{"compound": "a C dangling bond (backed by three Si) with added H near the interface of SiO2 on the polar faces of 4H-SiC (model 3)", "system": "0.9 Å into the 4H-SiC from interface 2, the C face, (000-1), of 4H-SiC against SiO2", "method": "DFT (r2SCAN)", "remark": "one site in one model; this method missed its lab check", "r(C-H) at charge 0 [Å]": 1.089, "C-H stretch harmonic vibrational frequency in the 0 charge state [cm⁻¹]": 3123, "anharmonic carbon-hydrogen stretching wavenumber, charge 0 [cm⁻¹]": 3013, "harmonic C-D stretch wavenumber at charge state 0 [cm⁻¹]": 2293, "anharmonic C-D LVM wavenumber, q = 0 [cm⁻¹]": 2233}